Computed values

Compound  Space group  Theory  Hole mass (harmonic mean over directions) [m_e]
CaSn2Se3  P-3m1  r2SCAN  0.171